{"formula": "Na3NbO4", "sg": "P4122, No. 91", "xc": "r²SCAN", "elastic shear modulus [GPa]": 52, "elastic modulus (E) [GPa]": 126}
{"formula": "DyY2In3O9", "sg": "P63cm, No. 185", "xc": "HSE06", "remark": "4f levels left out", "calculated min. direct gap [eV]": 3.88}
{"formula": "InAl11O17", "sg": "P63/mmc", "xc": "HSE06", "calculated band gap [eV]": 4.74}
{"formula": "NaCaAu2As2", "sg": "P-3m1, No. 164", "xc": "r²SCAN", "calculated band gap [eV]": 0.00}
{"formula": "Na2Si(PO4)2", "sg": "P-3, No. 147", "case": "compare: mixture", "xc": "RPBE", "RPBE band gap [eV]": 4.88}
{"formula": "Rb2Zn3O4", "sg": "C2/c, No. 15", "xc": "r²SCAN", "bulk modulus B0 [GPa]": 64}
{"formula": "Mn3V3O8", "sg": "P-1, No. 2", "xc": "r²SCAN", "elastic shear modulus [GPa]": 53, "elastic modulus (E) [GPa]": 145}
{"formula": "CuCd2AlTe4", "sg": "I-42m, No. 121", "xc": "r²SCAN", "calculated band gap [eV]": 1.30}